{"formula": "4H-silicon carbide", "case": "complex formed by P replacing C and vanadium replacing Si, 4H polytype, charge +1, spin 1/2, on the quasi-cubic site of C and the quasi-cubic site of Si, about Cs symmetry, nucleus: Si with 4 C at 1.86 to 1.93 Å, 2.69 Å from the atom with the most spin, mean of 2 alike", "xc": "r²SCAN on HSE06 geometries", "remark": "the isotropic part lacks core polarization", "²⁹Si Fermi contact term [MHz]": -28.9, "anisotropic ²⁹Si hyperfine constant b (A∥ = a + 2b) [MHz]": -1.30}
{"formula": "silicon", "case": "(B_Si–Te_Si) defect complex, charge 0, spin 1/2, about Cs symmetry, nucleus: Si with 4 Si at 2.36 Å, 8.13 Å from the atom with the most spin", "xc": "PBEsol on HSE06 geometries", "remark": "the cell is far too small for this state; sensitive to the k-mesh; the isotropic part lacks core polarization", "²⁹Si Fermi contact term [MHz]": -19.1, "anisotropic ²⁹Si hyperfine constant b (A∥ = a + 2b) [MHz]": -0.19}